methylated amorphous SiO2 (a model of SiOCH), with 2.8 Si-CH3 and 1.4 OH per nm², reaction OH* + PhSH → SPh* + H2O (PhSH = benzenethiol), 1.45 nm² cell, gas at 10 Pa by transition-state theory on ωB97M-V//r²SCAN+rVV10 (remark: not checked against measurements; one patch of a glass that a learned potential made; the slab may have a lower form) => E_a,des of the gaseous product at 250 °C (Arrhenius) 0.23 eV, log10(k_des/s⁻¹) of the gaseous product at 250 °C 12.2
a-Al2O3 with a surface OH coverage of 7.2 per nm², reaction O-H* + HfCp2Cl2 → O-Hf(C5H5)2Cl* + HCl (HfCp2Cl2 = dichlorobis(cyclopentadienyl)hafnium), 1.11 nm² surface unit cell, gas-phase pressure of 10 Pa by transition-state theory on HSE06-D3(BJ)//r²SCAN+rVV10 (remark: not checked against measurements; one patch of a glass that a learned potential made; the slab has a lower form; with estimated vibrations) => E_a,des of the gaseous product at 250 °C (Arrhenius) 0.23 eV, log10(k_des/s⁻¹) of the gaseous product at 250 °C 12.4
a-HfO2 with a surface OH coverage of 6.7 per nm², reaction O-H* + Hf(NMe2)4 → O-Hf(NMe2)3* + HNMe2 (Hf(NMe2)4 = tetrakis(dimethylamido)hafnium) at a full inhibitor layer of pyrrole (bound by pyrrole + OH* → C4H4N* + H2O; 3.3 per nm²), less one molecule per cell,, 1.19 nm² surface unit cell, gas-phase pressure of 10 Pa by transition-state theory on r²SCAN+rVV10 (remark: not checked against measurements; one patch of a glass that a learned potential made; with estimated vibrations) => E_a,des of the gaseous product at 250 °C (Arrhenius) 1.24 eV, log10(A_des / s⁻¹) for the gaseous product at 250 °C 19.2, log10(k_des/s⁻¹) of the gaseous product at 250 °C 7.3
amorphous Si3N4 with 4.3×10¹⁴ cm⁻² NH2 and 4.3×10¹⁴ cm⁻² NH, reaction NH2* + phenol → OPh* + NH3, 1.16 nm² surface unit cell, gas-phase pressure of 10 Pa by transition-state theory on rev-vdW-DF2//r²SCAN+rVV10 (remark: not checked against measurements; its edge-sharing tetrahedra may be unusually reactive; one patch of a glass that a learned potential made; the slab has a lower form; with estimated vibrations) => E_a,des of the gaseous product at 250 °C (Arrhenius) 0.42 eV, log10(k_des/s⁻¹) of the gaseous product at 250 °C 12.2